First-principles data

GGA-PBE predicts that FeTbEr2 (Pnma, No. 62) has a ΔE<sub>f</sub> of -0.02 eV atom⁻¹. DFT-LDA gives beta-InGaO<sub>3</sub> (remark: doubtful: it includes the strain energy of another functional's geometry) a ΔE<sub>f</sub> of -1.92 eV atom⁻¹. GGA-PBEsol predicts that ordered Sn<sub>0.75</sub>Ge<sub>0.25</sub>Se (Cm, monoclinic) (remark: doubtful: it includes the strain energy of another functional's geometry) has a ΔE<sub>f</sub> of -0.37 eV atom⁻¹. SevenNet-l3i5 (machine-learned potential) predicts that Li<sub>2</sub>AuAl<sub>3</sub>O<sub>6</sub> (C2/m, monoclinic) has a ΔE<sub>f</sub> of -2.35 eV atom⁻¹. Measurements on SiC (β, cubic, F-43m) find a formation enthalpy of -65.3 kJ/mol (298 K). GGA-PBE predicts that rock-salt silicon carbide (remark: doubtful: it includes the strain energy of another functional's geometry) has a ΔE<sub>f</sub> of 0.47 eV atom⁻¹. GGA-PBE predicts that layered perovskite Sr<sub>2</sub>MoO<sub>4</sub> has a ΔE<sub>f</sub> of -2.51 eV atom⁻¹. PBE+U predicts that Cs<sub>4</sub>Mg<sub>3</sub>CoF<sub>12</sub> (R-3m, rhombohedral) has a ΔE<sub>f</sub> of -3.28 eV atom⁻¹. GGA-PBE predicts that IrRu3 (R-3m) has a ΔE<sub>f</sub> of 0.05 eV atom⁻¹.